First-principles data

PBEsol run on Sn₃Ge₂Si₇ (Cm, monoclinic) finished: average volume per atom = 23.5 Å^3/atom